First-principles data

## InGaNAs (11-20) (space group R3m, no. 160), thickness t = 5.7 Å
DFT-r2SCAN results
calculated minimum direct band gap: 0.861 eV

## NiFe, (101) thin film, slab thickness ca. 10 Å, Miller indices {111} in the underlying cubic lattice, Ru substitution at the outermost Fe positions
DFT-PBEsol results
magnetic moment per atom: 1.15 Bohr magnetons per atom

## ordered In0.5Ga0.5P (11-20) (space group P3m1, no. 156), thickness t = 8.0 Å
HSE06@PBE results
valence band maximum below the vacuum level: 5.82 eV

## SiO2 (010) (space group Cc, no. 9), thickness t = 13.1 Å
HSE06@PBE results
electron affinity χ: 4.29 eV
measured: SiO2 (phase not stated): electron affinity = 0.9 eV

## Zn5S4Se (space group R3m)
DFT-PBEsol results
stiffness matrix element C13: 44.45 GPa
stiffness matrix element C33: 141.6 GPa
stiffness matrix element C44: 27.99 GPa

## Sc3In2N5 (space group C2/m)
PET-MAD-S 1.6 (machine-learned potential) results
incompressibility: 198 GPa

## ordered Hf0.5Zr0.5Se2 (11-20) (space group R-3m, no. 166), thickness t = 7.4 Å
rev-vdW-DF2 results
remark: doubtful: it includes the strain energy of another functional's geometry
surface formation energy: 0.48 J/m^2

## In2NP (space group P3m1, no. 156), neutral Li in an interstitial position, periodic cell with 36 atoms
DFT-PBEsol results
DOS near E_F (about ±0.4 eV): 0.094 states/eV per atom

## ordered InTe0.5Se0.5 (110) (space group P4/mmm, no. 123), thickness t = 9.2 Å
DFT-PBE results
WF: 4.33 eV

## CaGa4 (space group C2/m, no. 12)
DFT-PBE results
DOS near E_F (about ±0.4 eV): 0.236 states/eV per atom

## α-CuInSe2 (110), thickness t = 4.1 Å
DFT (LDA) results
electron affinity χ: 4.27 eV
measured: CuInSe2 (chalcopyrite, I-42d): electron affinity = 4.58 eV (300 K)

## Mg2Hf3O8 (space group P63mc, no. 186), In atom occupying a Mg lattice site (4-fold site), 1 in every 4 substituted
mBJ results
remark: doubtful
net μ_spin per cell: 1 Bohr magnetons
largest single-site spin moment (m_max): 0.484 Bohr magnetons

## ordered Ge0.5Si0.5O2 (001) (space group C2, no. 5), thickness t = 19.0 Å
DFT-PBEsol results
valence band maximum below the vacuum level: 8.13 eV

## BeHg2Zn (001) (space group P21, no. 4), thickness t = 6.3 Å
DFT-PBEsol results
surface formation energy: 0.48 J/m^2

## NaNO2 (110) (space group Imm2, no. 44), thickness t = 12.1 Å
HSE06@PBE results
valence band maximum below the vacuum level: 7.01 eV

## CuSbPCl (space group P3m1, no. 156), 2D sheet, 1-layer-thick film
DFT (LDA) results
remark: doubtful
valence band maximum below the vacuum level: 6.22 eV